Calculated properties

* GaAl3Se2S2Te2 [P1]: MS-PBEl (remark: doubtful: it includes the strain energy of another functional's geometry) Ga2SeSTe–Al2SeSTe mixing energy (Cc endmembers as reference) 4.223 meV per atom